Simulation summary

Within r²SCAN+SOC, Sc3Te2Se2(110) [C2/m, monoclinic] (11.1 Å thick) is found to have a workfunction of 4.15 eV.